Simulation summary

rhombohedral Cs2TiCl3Br3 [R3m] | GGA-PBEsol | enthalpy of formation: -1.81 eV/atom
BiSbBr6, two-dimensional structure | HSEsol | calculated electronic band gap: 3.22 eV
Cs4TeSe5 [Cm] | PW91 | CBM effective mass: 0.55 m_e
trigonal MgZnAsCl [P3m1], two-dimensional structure, 1 layer thick | r²SCAN+D3(BJ) (remark: doubtful) | CBM depth below vacuum: 2.56 eV
Sc3Sb5Te12, two-dimensional structure | GGA-PBE (remark: doubtful: the cell and its end members may not have kept one structure) | enthalpy of mixing from the two-dimensional end members Sc2Te3 and Sb2Te3 of the same structure type: -4.512 meV atom⁻¹
Sn2GeSTe2 [P3m1], Ga substituting for Ge, 1 in 4 | GGA-PBE | substitution energy E_sub: -0.14 eV
ZnF2, (001)-oriented slab, around 8 angstroms thick, outermost zinc swapped out for magnesium | DFT-LDA | ionisation energy: 7.49 eV
TeSeO6 [P21/c] | MACE-MPA-0+D3(BJ) (machine-learned potential) | Hill-averaged shear modulus G_H: 86.91 GPa | Hill Young's modulus E_H: 210.2 GPa | highest Gamma-point phonon wavenumber of the calculated cell: 670.9 cm^-1 | formation energy referenced to the Pnma phases of TeO3 and SeO3: 0.654 meV atom⁻¹ | polycrystalline Poisson's ratio ν (Hill average): 0.209 | polycrystalline longitudinal sound velocity: 6.480 km/s
Co, (0001)-oriented slab, around 8 angstroms thick, outermost cobalt swapped out for copper | RPBE | WF: 4.70 eV
tetragonal KMgBi [P4/nmm], (100)-oriented surface, film 12.2 angstroms in thickness | r²SCAN | surface energy γ: 0.44 J/m^2
tetragonal CsMoFeP2 [I-4m2] | PET-OMat-S (machine-learned potential) | elastic stiffness c44: 20.38 GPa
orthorhombic WMo2ReS8 [Pmm2], neutral W_{i} center, 24-atom supercell | TPSS (remark: doubtful: the cells may differ in a second way, such as a distortion that only some of them made, so their differences needn't come from the stated change) | near-Fermi-level density of states (DOS, window half-width ≈ 0.4 eV): 0.236 states/eV per atom
Mo4SSeTe6, neutral Mo vacancy (next to 2 Mo, 1 S and 5 Te) in a sheet, 24-atom cell, from the pure elements | r²SCAN (remark: doubtful: it includes the strain energy of another functional's geometry) | formation energy E_f: 1.96 eV
wurtzite GaSb [P63mc], (10-10) surface, 11.2 Å film | HSE | CBM depth below vacuum: 3.82 eV; vs experiment: GaSb (zincblende, F-43m): electron affinity 4.03 eV (298 K)
tetragonal WSiO4 [I4_1md], (110)-oriented surface, film 8.7 angstroms in thickness | GGA-PBEsol | ionisation energy: 4.76 eV
ZrLi [P4/nmm], (100) surface, 6.0 Å film | DFT-LDA (remark: doubtful: it includes the strain energy of another functional's geometry) | surface energy γ: 1.28 J/m^2